Computed values

With r2SCAN+rVV10, we obtain for C22H18CuEr2N2O18 [P-1] a bulk-to-shear modulus ratio of 2.14, a v_l of 3.65 km s⁻¹, a speed of sound (transverse waves) of 1.96 km s⁻¹, a Debye sound velocity v_D of 2.19 km s⁻¹, a Debye temperature T_D of 303 K and a κ_ph,min of 0.91 W/m-K.
With r2SCAN+rVV10, we obtain for C15H15N3O2S [P-1] an electron band mass of 5.60 mₑ.
Calculations on C6H9N5Pd [P-1] with r2SCAN with spin–orbit coupling yield a spin-splitting energy ΔE (VB) of 0.00 meV, a spin-splitting coefficient α_VB of 0.00 eV Å, a spin-orbit-induced spin splitting in the conduction band of 0.00 meV and a conduction-band spin-splitting coefficient α of 0.00 eV Å.
Calculations on CdSHCl [Pmn21] with r²SCAN yield an EFG tensor eigenvalue V_zz for Cd of -3.04 ×10²¹ V/m², a quadrupole asymmetry parameter for cadmium of 0.70, an EFG tensor eigenvalue V_zz for H of 2.04 ×10²¹ V/m², a quadrupole asymmetry parameter for hydrogen of 0.02, an absolute value of eQV_zz/h at the hydrogen nucleus of 0.141 MHz and a H NQR frequency ν_NQR (highest line) of 0.106 MHz.